[BEEF-vdW] Sr2Pt2Sb3As (Amm2) (remark: doubtful: it includes the strain energy of another functional's geometry): energy of mixing from SrPtAs2 and SrPtSb2 in the Cmcm structure = -6.574 meV/atom